DFT-PBEsol gives polar orthorhombic (Pca21) Hf0.5Zr0.5O2 with La on 6.25% of the cation sites and compensating vacancies on 1.56% of the O sites ((111) film at +3% biaxial strain, one quasi-random Hf15Zr15La2O63 cell, single domain, axis 1 the long one and 3 along the polarization as counted from fluorite) (remark: not checked against measurements) a piezoelectric constant d33,f of a clamped film (along its normal) of 1.95 pm/V.

r2SCAN+rVV10 gives polar orthorhombic (Pca21) ZrO<sub>2</sub> with Ba on 6.25% of the cation sites and W on 6.25% of the cation sites (zero external stress, one Zr<sub>28</sub>Ba<sub>2</sub>W<sub>2</sub>O<sub>64</sub> SQS supercell, one domain, index 1 for the long axis and 3 for the polar axis, pointing along P relative to fluorite) (remark: not checked against measurements; functionals disagree widely) a piezoelectric constant d33,f of a clamped film (along c) of -12.66 pm/V.

DFT (LDA) gives polar orthorhombic (Pca21) Hf<sub>0.5</sub>Zr<sub>0.5</sub>O<sub>2</sub> with La on 6.25% of the cation sites and Ta on 6.25% of the cation sites (film orientation (001), biaxial strain 0%, alloy model: one Hf<sub>14</sub>Zr<sub>14</sub>La<sub>2</sub>Ta<sub>2</sub>O<sub>64</sub> SQS, domain state: single, tensor axes: 1 = long axis, 3 = P direction from the fluorite reference) (remark: not checked against measurements) a piezoelectric constant d33,f of a clamped film (along its normal) of -4.91 pm/V.

DFT-PBEsol predicts that AlN (wurtzite), Ca content 16.7% and Zr content 16.7% of cation sites ((0001) layer biaxially strained by -3%, one quasi-random Al<sub>32</sub>Ca<sub>8</sub>Zr<sub>8</sub>N<sub>48</sub> structure, one polar domain) (remark: the same calculation in r2SCAN+rVV10 missed its lab check) has a piezoelectric constant d33,f of a clamped film (along its normal) of 4.32 pm/V.

DFT (LDA) gives wurtzite ZnO with Be on 8.33% of the cation sites ((0001) film at -2% biaxial strain, one quasi-random Zn44Be4O48 cell, single domain) (remark: the same calculation in r2SCAN+rVV10 missed its lab check) a piezoelectric constant d33,f of a clamped film (along its normal) of 3.61 pm/V.

DFT-PBEsol gives vacancy-compensated Er-doped Pca2₁ HfO<sub>2</sub>, Er on 6.25% of cation sites and vacancies on 1.56% of O sites (film orientation (111), biaxial strain +2%, alloy model: one Hf<sub>30</sub>Er<sub>2</sub>O<sub>63</sub> SQS, domain state: single, tensor axes: 1 = long axis, 3 = P direction from the fluorite reference) (remark: not checked against measurements) a piezoelectric constant d33,f of a clamped film (along its normal) of 0.29 pm/V.

r2SCAN+rVV10 gives wurtzite GaN with Mg on 8.33% of the cation sites and Zr on 8.33% of the cation sites ((0001) film at +2% biaxial strain, one quasi-random Ga40Mg4Zr4N48 cell, single domain) (remark: this method missed its lab check) a piezoelectric constant d33,f of a clamped film (along its normal) of 5.57 pm/V.

r2SCAN+rVV10 predicts that AlN (wurtzite), Mg content 16.7% and Hf content 16.7% of cation sites ((0001) layer biaxially strained by -3%, one quasi-random Al<sub>32</sub>Mg<sub>8</sub>Hf<sub>8</sub>N<sub>48</sub> structure, one polar domain) (remark: this method missed its lab check) has a piezoelectric constant d33,f of a clamped film (along its normal) of 4.86 pm/V.

DFT-r2SCAN predicts that titanium-doped HfO<sub>2</sub> in the polar Pca2_1 phase, Ti on 12.5% of cation sites (film orientation (111), biaxial strain 0%, alloy model: one Hf<sub>28</sub>Ti<sub>4</sub>O<sub>64</sub> SQS, domain state: single, tensor axes: 1 = long axis, 3 = P direction from the fluorite reference) (remark: not checked against measurements) has a piezoelectric constant d33,f of a clamped film (along its normal) of -4.26 pm/V.

DFT (LDA) predicts that wurtzite AlN doped with Zr (6.25% of cation sites), charge-compensated by cation vacancies (2.08% of cation sites) ((0001) layer biaxially strained by +2%, one quasi-random Al<sub>44</sub>Zr<sub>3</sub>N<sub>48</sub> structure, one polar domain) (remark: the same calculation in r2SCAN+rVV10 missed its lab check) has a piezoelectric constant d33,f of a clamped film (along its normal) of 10.99 pm/V.

DFT-r2SCAN gives vacancy-compensated Ga-doped Pca2₁ Hf<sub>0.5</sub>Zr<sub>0.5</sub>O<sub>2</sub>, Ga on 6.25% of cation sites and vacancies on 1.56% of O sites (film orientation (111), biaxial strain -1%, alloy model: one Hf<sub>15</sub>Zr<sub>15</sub>Ga<sub>2</sub>O<sub>63</sub> SQS, domain state: single, tensor axes: 1 = long axis, 3 = P direction from the fluorite reference) (remark: not checked against measurements) a piezoelectric constant d33,f of a clamped film (along its normal) of -9.34 pm/V.

r2SCAN+rVV10 predicts that wz-ZnO (monodomain (0001) layer at a biaxial strain of -2%) (remark: not checked against measurements; may be wrong, to judge by measurements) has a piezoelectric constant d33,f of a clamped film (along its normal) of 4.12 pm/V.

DFT-r2SCAN gives wurtzite AlN with Mg on 16.7% of the cation sites and Si on 16.7% of the cation sites ((0001) film at -3% biaxial strain, one quasi-random Al32Mg8Si8N48 cell, single domain) (remark: the same calculation in r2SCAN+rVV10 missed its lab check) a piezoelectric constant d33,f of a clamped film (along its normal) of 2.07 pm/V.

DFT (LDA) predicts that gadolinium-doped wurtzite GaN (16.7% of cation sites) ((0001) layer biaxially strained by 0%, one quasi-random Ga<sub>40</sub>Gd<sub>8</sub>N<sub>48</sub> structure, one polar domain) (remark: the same calculation in r2SCAN+rVV10 missed its lab check) has a piezoelectric constant d33,f of a clamped film (along its normal) of 4.41 pm/V.

DFT (LDA) gives vacancy-compensated Ca-doped Pca2₁ HfO<sub>2</sub>, Ca on 6.25% of cation sites and vacancies on 3.12% of O sites (film orientation (111), biaxial strain 0%, alloy model: one Hf<sub>30</sub>Ca<sub>2</sub>O<sub>62</sub> SQS, domain state: single, tensor axes: 1 = long axis, 3 = P direction from the fluorite reference) (remark: not checked against measurements) a piezoelectric constant d33,f of a clamped film (along its normal) of -1.28 pm/V.

DFT-r2SCAN predicts that yttrium-doped wurtzite Al<sub>0.75</sub>Sc<sub>0.25</sub>N (16.7% of cation sites) ((0001) layer biaxially strained by +2%, one quasi-random Al<sub>28</sub>Sc<sub>12</sub>Y<sub>8</sub>N<sub>48</sub> structure, one polar domain) (remark: the same calculation in r2SCAN+rVV10 missed its lab check) has a piezoelectric constant d33,f of a clamped film (along its normal) of 17.67 pm/V.